Computed values

Formula; Case; Functional; Remark; Shortest As–Ga bond [Å]; Length of the longest arsenic–gallium bond [Å]; Distance from surface As to the bonded F atom of the adsorbate [Å]
clean (110)-oriented GaAs surface; "surface As atom (bonded to 3 Ga, and to F of the adsorbate; 0.4 Å below the adsorbate-free surface's top heavy atom) beside reacted XeF2 (split into Xe (with no bond to the surface), F (on Ga) and F (on As)), θ = 0.74 nm⁻²"; r2SCAN+rVV10; other products may be lower; 2.45; 2.55; 1.77